A surface Ga atom (bonded to 3 N, and to C of the adsorbate; 0.1 Å below the adsorbate-free surface's top heavy atom) beside intact adsorbed hexafluoroacetylacetone (enol) on bare (10-10) face of GaN (surface coverage 1.01 nm⁻²) was studied in PBEsol ΔSCF on r2SCAN+rVV10 geometries (remark: its lab check passed, but had no case like this; its calibration, in a metal, may not carry over; at best metastable, as a reacted form is lower), where its Ga 2p3/2 core-level binding energy (CLBE, from the surface's pre-adsorption vacuum level, aligned to one measured peak) equals 1122.13 eV.